Calculated properties

| compound | space group | theory | result |
|---|---|---|---|
| CaNa$_{4}$Si$_{2}$Te$_{6}$ | C2, No. 5 | r2SCAN+rVV10 | field gradient Vzz (Ca) -0.32 ×10²¹ V/m²; field gradient's asymmetry (Ca) 0.09; quadrupole coupling size (Ca) 0.319 MHz; highest NQR line (Ca) 0.068 MHz; field gradient Vzz (Si) -2.76 ×10²¹ V/m²; field gradient's asymmetry (Si) 0.07 |
| CePaS$_{4}$ | I4$_{1}$/amd, No. 141 | DFT (r2SCAN) | mean Bader charge (Ce) 1.93 e; mean Bader charge (Pa) 2.38 e; mean Bader charge (S) -1.08 e |
| C$_{17}$H$_{18}$N$_{2}$OS | P$\bar{1}$, No. 2 | r2SCAN+rVV10 | mean Bader charge (C) 0.13 e; mean Bader charge (H) 0.09 e; mean Bader charge (O) -1.21 e; mean Bader charge (N) -1.32 e; mean Bader charge (S) -0.01 e |
| CrMn$_{3}$Na$_{4}$Se$_{8}$ | R$\bar{3}$m, No. 166 | DFT (r2SCAN) | net magnetic moment 0.94 μB per atom |